Simulation summary

Q: What does DFT (PBE) give for Li2CoF4 (space group Cmmm)?
A: The E_f is -2.40 eV/atom.

Task: estimate the r2SCAN+U result for FeTiO3 (space group Cc).
Answer: E_f -2.57 eV/atom
Experiment gives FeTiO3 (R-3) a formation enthalpy of -1246.4 kJ/mol, or -2.5836 eV/atom (298 K).

Task: estimate the r2SCAN meta-GGA result for Zr3Ni4Sb2As2 (space group I-42m).
Answer: E_f -0.75 eV/atom

Q: What does DFT (PBE) give for tetragonal LaVO4?
A: The E_f is -3.06 eV/atom.

Q: What does r2SCAN meta-GGA give for KNaZn2Sb2 (space group P-3m1)?
A: The E_f is -0.48 eV/atom.

Task: estimate the DFT (PBE) result for AlAcO3 (space group Pm-3m).
Answer: E_f -3.25 eV/atom

Q: What does r2SCAN meta-GGA give for Lu2IrO5 (space group C2/m)?
A: The E_f is -2.71 eV/atom.

Q: What does r2SCAN meta-GGA give for LiCuAl2Se4 (space group Pc)?
A: The E_f is -1.00 eV/atom.